First-principles data

second transition state in the aqueous cleavage of the Si-Si bond of SiF3-SiH2BH3⁻ (a cluster model of boron-doped silicon) by F⁻, 3 further explicit waters, etchant at 1 mol/L, associative path; at this point: Si-O forms, Si-Si breaks and H transfer by B3LYP-D4/C-PCM (remark: continuum solvation is poor at so high a charge) → Si–Si distance to the leaving group 2.715 Å, magnitude of the unstable-mode frequency 1492 cm-1, incipient Si–O bond length 1.855 Å, bond angle between the attacking and departing groups 82 deg
intermediate in the aqueous cleavage of the Si-Si bond of SiHF-Si on an edge of a ten-atom cage cut from silicon and capped with H, as on a (100) face (a cluster model of silicon) by acid hydrolysis with H3O⁺, 3 further explicit waters, etchant at 1 mol/L, associative path; at this point: adduct by B3LYP-D4/C-PCM → Si–Si distance to the leaving group 2.476 Å, Si–O distance to the incoming group 1.745 Å, angle of the new bond relative to the bond to the leaving group 92 deg
the first transition state in the aqueous oxidation of the Si-Si bond of SiH(OSiH3)(SiH3)-SiH3 (a cluster model of silicon's native oxide) by H2O2 with NH3, 3 further explicit waters, etchant at 1 mol/L, its parts already together, multistep oxidation; at this point: Si-O forms and H transfer by B3LYP-D4/C-PCM → Si–Si distance to the leaving group 2.349 Å, magnitude of the unstable-mode frequency 764 cm-1, incipient Si–O bond length 2.482 Å, bond angle between the attacking and departing groups 80 deg
second transition state in the aqueous oxidation of the Si-Si bond of SiF3-SiF3 (a cluster model of silicon) by peracetic acid, 3 further explicit waters, etchant at 1 mol/L, multistep oxidation; at this point: Si-O forms by B3LYP-D4/C-PCM → Si–Si distance to the leaving group 2.334 Å, magnitude of the unstable-mode frequency 47 cm-1
initial TS of Si–Si bond oxidation in SiH(SiH3)2–SiH3 (silicon cluster model) by HO2⁻ in aqueous solution, 6 further explicit waters, etchant at 1 mol/L, multistep oxidation; at this point: Si-O forms by B3LYP-D4/C-PCM → Si–Si distance to the leaving group 2.340 Å, magnitude of the unstable-mode frequency 34 cm-1
second intermediate in the aqueous cleavage of the Si-Si bond of SiH(OH)-Si on an edge of a ten-atom cage cut from silicon and capped with H, as on a (100) face (a cluster model of silicon) by HF2⁻ with NH4⁺, 3 further explicit waters, etchant at 1 mol/L, its parts already together, associative path; at this point: with the bond broken and a new group on the center by B3LYP-D4/C-PCM → Si–Si distance to the leaving group 4.228 Å, Si–F distance to the incoming group 1.635 Å, angle of the new bond relative to the bond to the leaving group 103 deg
SiF3-SiH2F (Si cluster model), second transition state of Si-Si bond cleavage by OH⁻ in aqueous solution, 3 further explicit waters, etchant at 1 mol/L, associative path; at this point: Si-Si breaks by B3LYP-D4/C-PCM → Si–Si distance to the leaving group 3.271 Å, magnitude of the unstable-mode frequency 140 cm-1
the fifth transition state in the aqueous cleavage of the Si-Si bond of SiF3-SiF3 (a cluster model of silicon) by F⁻, 3 further explicit waters, etchant at 1 mol/L, associative path; at this point: Si-O forms and 2 H transfers by B3LYP-D4/C-PCM → Si–Si distance to the leaving group 4.486 Å, magnitude of the unstable-mode frequency 389 cm-1
intermediate in the aqueous cleavage of the Si-Si bond of SiH3-SiH3 (a cluster model of silicon) by F⁻, no further explicit waters, etchant at 1 mol/L, associative path; at this point: adduct by B3LYP-D4/C-PCM → Si–Si distance to the leaving group 2.486 Å, Si–F distance to the incoming group 1.800 Å, angle of the new bond relative to the bond to the leaving group 180 deg
intermediate in the aqueous cleavage of the Si-Si bond of SiH(OSiH3)2-SiH3 (a cluster model of silicon's native oxide) by HF with H3O⁺, 3 further explicit waters, etchant at 1 mol/L, its parts already together, associative path; at this point: adduct by B3LYP-D4/C-PCM → Si–Si distance to the leaving group 2.348 Å, Si–F distance to the incoming group 1.901 Å, angle of the new bond relative to the bond to the leaving group 84 deg
second saddle point on the aqueous H2SO5 oxidation pathway of the Si-Si bond of Si(SiH3)2F-SiH3, a silicon cluster model, 3 further explicit waters, etchant at 1 mol/L, its parts already together, multistep oxidation; at this point: Si-O forms, Si-Si breaks, O-O breaks and H transfer by B3LYP-D4/C-PCM → Si–Si distance to the leaving group 2.416 Å, magnitude of the unstable-mode frequency 445 cm-1